r2SCAN+rVV10 with HSE06 band edges gives tetragonal BaCu2O2(001) on top of monoclinic Gd3BiO3(100) (remark: 4f levels left out) an Ev(BaCu2O2) - Ev(Gd3BiO3) of -2.81 eV and an Ec(BaCu2O2) - Ec(Gd3BiO3) of -0.84 eV. r2SCAN+rVV10 with HSE06 band edges gives cubic C(110) on top of rhombohedral ZnPtF6(01-12) an Ev(C) - Ev(ZnPtF6) of 1.02 eV and an Ec(C) - Ec(ZnPtF6) of 2.06 eV. r2SCAN+rVV10 with HSE06 band edges gives P-4m2 Ga2AsP(001) [zincblende (100)] on F-43m BeSe(100) an Ev(Ga2AsP) - Ev(BeSe) of 0.34 eV and an Ec(Ga2AsP) - Ec(BeSe) of -1.24 eV. r2SCAN+rVV10 with HSE06 band edges gives high-temperature BaSiO3(001) on top of monoclinic Ag2ZnSiO4(010) an Ev(BaSiO3) - Ev(Ag2ZnSiO4) of -0.96 eV and an Ec(BaSiO3) - Ec(Ag2ZnSiO4) of 3.32 eV.